Simulation summary

Q: What does transition-state theory on r2SCAN+rVV10 give for the reaction O-H* + SiH2I2 → O-SiHI2* + H2 at a full inhibitor layer of (dimethylamino)trimethylsilane (bound by SiMe3(NMe2) + H* → SiC3H9* + C2H7N; 2.8 per nm²), less one molecule per cell, on amorphous SiO2 with 4.1 OH per nm² (1.45 nm² cell, gas at 10 Pa) (remark: not checked against measurements; a higher saddle may lie on the way; an unconfirmed saddle; one patch of a glass that a learned potential made; the slab has a lower form; with estimated vibrations)?
A: The log10 of the attempt frequency for reaction from the adsorbed state in s⁻¹ at 400 °C is 12.0 and the log10 of the forward rate constant from the adsorbed state (s⁻¹) at 400 °C is -0.9.

Q: What does transition-state theory on r2SCAN+rVV10 give for the reaction [C6H6N]* + InMe3 → Me* + [C6H6N]InMe2 (InMe3 = trimethylindium) at a full inhibitor layer of aniline (bound by aniline + OH* → C6H6N* + H2O; 4.2 per nm²) on a-HfO$_2$ with an OH site density of 6.7 sites/nm² (1.19 nm² cell, gas at 10 Pa) (remark: not checked against measurements; one patch of a glass that a learned potential made; with estimated vibrations)?
A: The log10 of the attempt frequency for reaction from the adsorbed state in s⁻¹ at 250 °C is 9.2 and the log10 of the forward rate constant from the adsorbed state (s⁻¹) at 250 °C is -7.1.

Q: What does transition-state theory on r2SCAN+rVV10 give for the reaction [C4H9S]* + Ru(EtCp)2 → EtCp* + [C4H9S]Ru(EtCp) (Ru(EtCp)2 = bis(ethylcyclopentadienyl)ruthenium) at a full inhibitor layer of butanethiol (bound by BuSH → C4H9S* + ½ H2; 6.1 per nm²), less one molecule per cell, on bare tungsten(110) (1.48 nm² cell, gas at 10 Pa) (remark: not checked against measurements; from a constrained structure, not a true saddle; the reference layer relaxed to a lower form; with estimated vibrations)?
A: The log10 of the attempt frequency for reaction from the adsorbed state in s⁻¹ at 250 °C is 12.6 and the log10 of the forward rate constant from the adsorbed state (s⁻¹) at 250 °C is -41.1.

Q: What does transition-state theory on r2SCAN+rVV10 give for the reaction [C6H17N2Si]* + HfCp2Me2 → Me* + [C6H17N2Si]Hf(C5H5)2Me* (HfCp2Me2 = bis(cyclopentadienyl)dimethylhafnium) at a full inhibitor layer of bis(dimethylamino)dimethylsilane (bound by SiMe2(NMe2)2 → SiC6H17N2* + ½ H2; 1.9 per nm²) on bare ruthenium(0001) (1.57 nm² cell, gas at 10 Pa) (remark: not checked against measurements; an unconfirmed saddle; with estimated vibrations)?
A: The log10 of the attempt frequency for reaction from the adsorbed state in s⁻¹ at 250 °C is 10.6 and the log10 of the forward rate constant from the adsorbed state (s⁻¹) at 250 °C is -9.8.

Task: estimate the transition-state theory on r2SCAN+rVV10 result for the reaction Mo(CO)6 → Mo(CO)5* + CO* at a full inhibitor layer of octylphosphonic acid (bound by OctPO3H2 → PC8H18O3* + ½ H2; 5.0 per nm²), less one molecule per cell, on bare TiN(100) (1.78 nm² cell, gas at 10 Pa) (remark: not checked against measurements; a surface atom is drawn up, over an unknown barrier; from a constrained structure, not a true saddle; its electronic state is in doubt; with estimated vibrations).
Answer: log10 of the attempt frequency for reaction from the adsorbed state in s⁻¹ at 250 °C 10.6 and log10 of the forward rate constant from the adsorbed state (s⁻¹) at 250 °C -56.1

Task: estimate the transition-state theory on r2SCAN+rVV10 result for the reaction [C6H6N]* + Hf(NMe2)4 → NMe2* + [C6H6N]Hf(NMe2)3 (Hf(NMe2)4 = tetrakis(dimethylamido)hafnium) at a full inhibitor layer of aniline (bound by aniline → C6H6N* + ½ H2; 3.9 per nm²) on Mo(110) with a (2×1) array of threefold-coordinated O adatoms at a coverage of 0.5 ML (1.82 nm² cell, gas at 10 Pa) (remark: not checked against measurements; from a constrained structure, not a true saddle; with estimated vibrations).
Answer: log10 of the attempt frequency for reaction from the adsorbed state in s⁻¹ at 250 °C 7.8 and log10 of the forward rate constant from the adsorbed state (s⁻¹) at 250 °C -28.8

Q: What does transition-state theory on r2SCAN+rVV10 give for the reaction [C8H17S]* + RuO4 → [C8H17S]ORuO3* at a full inhibitor layer of 1-octanethiol (bound by OctSH → C8H17S* + ½ H2; 6.1 per nm²) on bare copper(111) (1.48 nm² cell, gas at 10 Pa) (remark: not checked against measurements; from a constrained structure, not a true saddle; the top may be a constrained point on the way into the layer; with estimated vibrations)?
A: The log10 of the attempt frequency for reaction from the adsorbed state in s⁻¹ at 250 °C is 12.1 and the log10 of the forward rate constant from the adsorbed state (s⁻¹) at 250 °C is -8.5.